zircon gadolinium vanadate / HSE / theoretical least direct gap 4.62 eV / density 5.48 g/cm³ / energy above competing phases -209 meV/atom [experimental value: density = 5.48 g/cm³ (zircon, single crystal)]
ZrS3 (space group P21/m) / HSE / theoretical least direct gap 2.06 eV / theoretical band gap with spin-orbit coupling 1.92 eV [experimental value: smallest direct gap = 2.57 eV (ZrSe3 type, single crystal, E perpendicular to b, optical absorption), optical gap = 2.17 eV (monoclinic, single crystal, optical transmission)]
ordered BaW₀.₅Mo₀.₅O₄ (space group I-4) / r²SCAN / theoretical least direct gap 4.66 eV
MgSi₁₆O₃₂ (space group P2/m) / HSE / theoretical least direct gap 3.30 eV
Re₃GeAs₆ (space group I4/mmm) / HSE / theoretical least direct gap 0.71 eV
BiCuF8 (space group P21/c) / HSE06+D3 / theoretical least direct gap 3.56 eV / theoretical band gap with spin-orbit coupling 3.55 eV / density 5.13 g/cm³ / energy above competing phases 13 meV/atom
MgSeO₄·2H₂O (space group R3) / HSE / theoretical least direct gap 6.06 eV
RbBa2TaNb2O10 (space group Cmcm) / r²SCAN / theoretical least direct gap 1.99 eV
La₂MgO₄ (space group P4/nmm) / HSE / theoretical least direct gap 4.83 eV / density 6.10 g/cm³ / energy above competing phases 82 meV/atom
TlCl₂ (space group I4₁/a) / HSE / theoretical least direct gap 3.10 eV / theoretical band gap with spin-orbit coupling 2.98 eV
MgAs2O4 (space group P42/mbc) / r2SCAN+U / theoretical least direct gap 3.36 eV
AlSiAsO₆ (space group P4₂nm) / r²SCAN / theoretical least direct gap 3.45 eV
PdPt₂Sn₃S₃ (space group Pca2₁) / HSE / theoretical least direct gap 0.88 eV / theoretical band gap with spin-orbit coupling 0.78 eV
B2O3 (space group P-6) / HSE / theoretical least direct gap 7.71 eV
Cs3CoFeWN4 (space group P-1) / HSE / theoretical least direct gap 2.04 eV
GeNb₂Mo₂S₈ (space group Cmce) / HSE / theoretical least direct gap 1.46 eV / theoretical band gap with spin-orbit coupling 1.12 eV